[r²SCAN] Heusler LuAu2In, neutral indium vacancy, simulation box of 32 atoms: electronic density of states near the Fermi level (within about 0.4 eV) = 0.398 states/eV per atom